First-principles data

compound; space group; case; functional; CBM effective mass [m₀]
CH7N7O4; Pc; at 4 GPa; HSE06+D3(BJ); 3.33
Pb2CdHgSe4; #156; -; r2SCAN meta-GGA; 0.14